| crystal | symmetry | system | theory | remark | total spin magnetic moment of the cell [μ_B] | maximum spin magnetic moment on a single atom [μ_B] |
|---|---|---|---|---|---|---|
| Hf₂SnS₄Se₂ | P3m1 | As on the S site (AsS) (site 4 of 4), 1 in 16 | DFT (PBEsol) | doubtful: the moment doesn't fit the electron count, so bands are partly filled on this k-mesh | 0.750 | 0.297 |